Calculated properties

the reaction Ru(EtCp)(dmpd)* → Ru(EtCp)* + dmpd* on Ru(0001) precovered with 3.8 NH per nm², 1.59 nm² cell, dmpd: 2,4-dimethylpentadienyl / harmonic transition-state theory on r²SCAN+rVV10//rev-vdW-DF2 (remark: the same calculation in rev-vdW-DF2 missed its lab check on clean surfaces' barriers; the barrier may be too high, as the path starts above the reactants' lowest state; the path may rise further; only an estimate, as no saddle converged; may be too fast, as any rise to the separated fragments isn't counted) / log10 k_f(200 °C) in s⁻¹: -2.2 / log10 k_f(300 °C) in s⁻¹: 0.4 / log10 k_f(400 °C) in s⁻¹: 2.2 / base-10 logarithm of the reaction probability per incident gas molecule at 300 °C, if not blocked by the layer: -6.8
the reaction MoCp(CO)2(NO)* + O* → MoCp(CO)(NO)* + CO2* on Mo(110) precovered with 11.4 O per nm², 1.75 nm² cell / harmonic transition-state theory on RPBE//rev-vdW-DF2 (remark: the layer rearranges into a higher form than its reference, and a lower one may exist; the layer rearranges into a lower form than its reference; the layer has a lower arrangement that the search missed; may be too fast, as any rise to the separated fragments isn't counted) / base-10 logarithm of the per-site forward rate constant in s⁻¹ at 200 °C and unit coverages: -3.8 / base-10 logarithm of the per-site forward rate constant in s⁻¹ at 300 °C and unit coverages: -0.7 / base-10 logarithm of the per-site forward rate constant in s⁻¹ at 400 °C and unit coverages: 1.4
step NiCl2* + H* → NiCl* + HCl* on NiAl(100) with Al termination / harmonic transition-state theory on RPBE//rev-vdW-DF2 (remark: freeing the products takes more than this barrier; only an estimate, as no saddle converged; a reactant or product has no intact minimum) / base-10 logarithm of the per-site forward rate constant in s⁻¹ at 200 °C and unit coverages: -6.4 / base-10 logarithm of the per-site forward rate constant in s⁻¹ at 300 °C and unit coverages: -2.9 / base-10 logarithm of the per-site forward rate constant in s⁻¹ at 400 °C and unit coverages: -0.4
the reaction CHCCHCHO* → CHCHCCH* + O* on Rh(100) / harmonic transition-state theory on RPBE//rev-vdW-DF2 / log10 k_f(200 °C) in s⁻¹: 2.1 / log10 k_f(300 °C) in s⁻¹: 4.0 / log10 k_f(400 °C) in s⁻¹: 5.4 / 300 °C reverse rate constant per site at unit coverages, log10(k/s⁻¹): 2.4
dissociation of adsorbed SiI3CH3 into adsorbed CH3 and SiI3 on Si/Ti-terminated C54-TiSi2(131) (axis setting a < b < c) / harmonic transition-state theory on r²SCAN+rVV10//rev-vdW-DF2 (remark: the same calculation in rev-vdW-DF2 missed its lab check on barriers; an adsorbate has partly split; it probably has a faster way to split; only an estimate, as no saddle converged) / log10 k_f(200 °C) in s⁻¹: 5.5 / log10 k_f(300 °C) in s⁻¹: 6.7 / log10 k_f(400 °C) in s⁻¹: 7.6
SiH3Cl* → SiH3* + Cl* on Si-terminated PtSi(011) (b < a < c) with 5.1 F nm⁻² preadsorbed, 1.58 nm² cell / harmonic transition-state theory on r²SCAN+rVV10//rev-vdW-DF2 (remark: the same calculation in rev-vdW-DF2 missed its lab check on clean surfaces' barriers) / log10 k_f(200 °C) in s⁻¹: -4.2 / log10 k_f(300 °C) in s⁻¹: -1.5 / log10 k_f(400 °C) in s⁻¹: 0.4 / base-10 logarithm of the reaction probability per incident gas molecule at 300 °C, if not blocked by the layer: -13.5
the reaction Ir(EtCp)(cod)* + O* → Ir(cyclo[C(CHCH3)CHCHCHCH])(cod)* + OH* on Ir(211), cod: 1,5-cyclooctadiene / harmonic transition-state theory on rev-vdW-DF2 (remark: this method missed its lab check on barriers; an adsorbate's ring lies on the surface, and has nearly left its metal; a lower path, on which other bonds change too, may exist; the barrier may be far too high, as the path may not begin at the reactant's lowest pose) / base-10 logarithm of the per-site forward rate constant in s⁻¹ at 200 °C and unit coverages: -4.5 / base-10 logarithm of the per-site forward rate constant in s⁻¹ at 300 °C and unit coverages: -1.3 / base-10 logarithm of the per-site forward rate constant in s⁻¹ at 400 °C and unit coverages: 0.9 / 300 °C reverse rate constant per site at unit coverages, log10(k/s⁻¹): -9.3
reaction Ni(Me-amd)2* → Ni(Me-amd)* + Me-amd* on Ni/Si-terminated NiSi(111) precovered with 7.8 Ni per nm², 1.54 nm² cell, Me-amd: N,N'-dimethylacetamidinate / harmonic transition-state theory on rev-vdW-DF2 (remark: this method missed its lab check on clean surfaces' barriers; the surface itself rearranges; the saddle has no imaginary mode on a rigid slab; may be too fast, as any rise to the separated fragments isn't counted) / log10 k_f(200 °C) in s⁻¹: 6.8 / log10 k_f(300 °C) in s⁻¹: 7.7 / log10 k_f(400 °C) in s⁻¹: 8.3